Compound	Space group	Functional	ΔHf [eV atom⁻¹]
LaY3In4(AsO4)8	No. 121	B3LYP	-1.97
Y4MgN3	No. 194	r2SCAN	-1.45
MgPdTe	No. 216	r2SCAN	-0.74
Ba3Ga2O6	P21/c	r2SCAN	-2.59